When the F-transfer step from adsorbed MoF3 to the Mo(111) surface, MoF3* → MoF2* + F* is calculated with RPBE//rev-vdW-DF2 (remark: this method puts whole depositions too far uphill), the ΔE_rxn (species adsorbed separately) is -0.10 eV. When the gas-phase ion-pair formation e⁻ + GaMe3(NHMe2) → GaMe2(NHMe2)⁺ + CH3⁻ + e⁻ is calculated with PBE0-D3(BJ)//ωB97X-D3(BJ) (remark: not checked against measurements), the thermochemical threshold Eth(0 K) is 8.05 eV. When V_O–H complex near the a-HfO2/a-InGa3Zn2O8 interface (0.7 Å deep in a-InGa3Zn2O8, measured from interface 2) is calculated with r²SCAN (remark: one site in one model; a lower structure may be missing; the passivant doesn't stay bonded at the defect; a nearby site is lower; a lower state of another sort isn't counted; includes a wider rearrangement of the stack; its depth differs with its charge; not checked against measurements), the E_reaction (passivation, H2 reservoir) at EF = E_midgap of amorphous InGa3Zn2O8, negative for exothermic is -1.12 eV. When the gas-phase dissociative electron attachment e⁻ + VBr4 → VBr3⁻ + Br is calculated with B2GP-PLYP-D3(BJ)//ωB97X-D3(BJ) (remark: not checked against measurements), the thermochemical threshold Eth(0 K) is -0.14 eV. When an N atom (bonded to 2 C, and to Ru of the surface) of intact adsorbed pyridine on pristine ruthenium (0001) substrate (adsorbed at an areal density of 0.99/nm²) is calculated with PBEsol ΔSCF on r2SCAN+rVV10 geometries (remark: its lab check passed, but had no case like this), the N 1s core-level binding energy (CLBE, Fermi-level reference, aligned to one measured peak) is 398.25 eV. We ran r2SCAN on r2SCAN+rVV10 geometries on the reaction Si-CH3 + H2O → Si-OH + CH4 of one molecule with one Si-CH3 bond in porous low-k organosilicate glass (SiCOH) with two methyl groups per three Si atoms (simulated as Si27C18O45H54) (single site chosen for a low-energy transition state: bond length 1.83 Å, Si under attack with 3 O and 1 C neighbors, departing C with 3 H and 1 Si neighbors and angles to the bond of 110°, 110° and 112°) (remark: not checked against measurements; the glass is a bond-switching model) and found that its ΔE(free molecule + empty glass → pre-reaction complex) is -0.26 eV. When a neutral V atom interacting with a neutral Co atom in vacuum (lowest-energy state found, μ > 0 for Co(δ+) polarity) is calculated with scalar-relativistic r2SCAN, the electric dipole moment at an internuclear distance of 0.5 Å is -1.03 D, the electric dipole moment at an internuclear distance of 0.6 Å is -2.23 D, the electric dipole moment at an internuclear distance of 0.7 Å is -2.72 D, the electric dipole moment at an internuclear distance of 0.8 Å is -2.91 D, the electric dipole moment at an internuclear distance of 0.9 Å is -2.63 D and the electric dipole moment at an internuclear distance of 1 Å is -2.62 D. We ran r2SCAN+rVV10//rev-vdW-DF2 on NH3 adsorbed on Rh(111) already carrying 7.9 NH adsorbates per square nanometre (slab cell with a surface area of 1.01 nm²) (remark: the same calculation in rev-vdW-DF2 missed its lab check on clean surfaces; the slab's lower magnetic state isn't used; it binds differently on the clean surface) and found that its ΔΔE_ads vs. clean surface (positive = weaker binding) is 0.89 eV. When (diisopropylamino)silane adsorbed on bare Cu(111) (0.88 nm² cell) is calculated with transition-state theory on optB88-vdW//r2SCAN+rVV10 (remark: not checked against measurements), the Arrhenius parameter Ea of molecular desorption at 250 °C is 0.71 eV, the 150 °C rate constant for desorption as the intact molecule, as log10(k/s⁻¹) is 10.2, the 250 °C rate constant for desorption as the intact molecule, as log10(k/s⁻¹) is 11.9 and the 350 °C rate constant for desorption as the intact molecule, as log10(k/s⁻¹) is 13.0. When the reaction SiH2Cl* → SiHCl* + H* (decomposition of an adsorbed fragment; the group's H moves to a surface Si atom that is three or more bonds from its site, and its Si atom bonds to a surface Si atom that is two bonds from its site) at the two atoms of one dimer (Si-SiH2Cl and Si-Cl) on otherwise clean Si(001) surface in its 2×1 reconstruction under −1.5% in-plane strain (in-plane supercell area 2.29 nm²) is calculated with rev-vdW-DF2//r2SCAN+rVV10 (remark: r2SCAN+rVV10 missed its lab check on barriers; a lower path may exist), the activation energy is 1.49 eV and the reverse reaction barrier is 2.24 eV. When Al(N(CH3)2)(CH3) adsorbed on W(110) is calculated with rev-vdW-DF2, the shortest adsorbate-to-substrate Al–W bond distance is 2.65 Å, the shortest adsorbate-to-substrate N–W bond distance is 2.23 Å, the internal Al-C bond length of the adsorbate is 1.97 Å, the internal Al-N bond length of the adsorbate is 1.95 Å and the internal C-N bond length of the adsorbate is 1.48 Å. We ran HSE06 ΔSCF on a Si atom (bonded to 1 F at 1.61 Å and 3 Si at 2.33 to 2.43 Å; bonded to the added F; 0.8 Å into the Si from the interface) at a Si dangling bond (backed by three Si) with added F (charge 0; at the interface) in a stack of SiO2 on Si(001) (remark: atoms' shifts narrowly missed their lab check; one small model of the interface; the frozen core made Si's shifts 12% too large in test molecules) and found that its Si 2p CLS vs. the same atom with the defect absent is 1.01 eV.